[PBEsol on HSE06 geometries] beta-Ga2O3 (C2/m), Li on Ga's site next to S on O's site, charge -1, spin 1/2, on the Ga site with 4 O at a mean 1.84 Å and the O site with 3 Ga at a mean 1.91 Å, about Cs symmetry, nucleus: Ga with 5 O at 1.94 to 2.13 Å and 1 S at 2.30 Å, 2.3 Å from the atom with the most spin, mean of 2 alike (remark: this charge is never the stable one): quadrupole coupling eQVzz/h of ⁶⁹Ga = -11.8 MHz, net spin on the atom (in its Voronoi cell) = -0.001 electrons
[r2SCAN on HSE06 geometries] wurtzite GaN (P63mc), Al on Ga's site next to Li on Ga's site, charge 0, spin 1, about C1 symmetry, nucleus: Ga with 4 N at 1.92 to 1.94 Å, 1.94 Å from the atom with the most spin: quadrupole coupling eQVzz/h of ⁶⁹Ga = 11.2 MHz, net spin on the atom (in its Voronoi cell) = -0.006 electrons